Simulation summary

## CaAl₂SiO₆ in Cc, Mg substitutional on Al, 4a position (0.01, 0.41, 0.52), optimal growth conditions for forming this defect
r²SCAN with HSE06 band edges results
defect formation energy at mid-gap: -0.22 eV